Calculated properties

VSr2S4 (I4/mmm) / HSE / net magnetization 0.14 μ_B/atom
Pt3V2S4Se6 (P3m1) / r2SCAN+D3(BJ) / net magnetization 0.16 μ_B/atom
Ba2LaCoO6 (Fm-3m) / vdW-DF-cx / net magnetization 0.20 μ_B/atom
TlTmTe2 (R-3m) / GGA-PBEsol (remark: not the ground state) / net magnetization 0.40 μ_B/atom
MnAgNaTe2 (Cm) / GGA-PBEsol / net magnetization 0.00 μ_B/atom
VMnKF6 (P312), -3% biaxial strain parallel to (0001) / r²SCAN / net magnetization 0.78 μ_B/atom
Co4Ir2MoW (Amm2) / r²SCAN / net magnetization 0.46 μ_B/atom
Ni4PtFeMn4 (P4mm), +0.8% biaxial strain parallel to (001) / optB88-vdW / net magnetization 1.93 μ_B/atom
Mn3Cu3Se8 (R-3m), spins up-up-down / TASK / net magnetization 0.19 μ_B/atom
TiIn2AlO6 (R3), +1% biaxial strain in the (0001) plane / r2SCAN-L / net magnetization 0.09 μ_B/atom
B2 CoFe (Pm-3m) / GGA-PBEsol / net magnetization 2.21 μ_B/atom; vs measured: saturation moment per atom 2.5 μB (0 K)
NiCr (P4/mmm), same cell size and shape as CrPt / GGA-PBEsol / net magnetization 0.00 μ_B/atom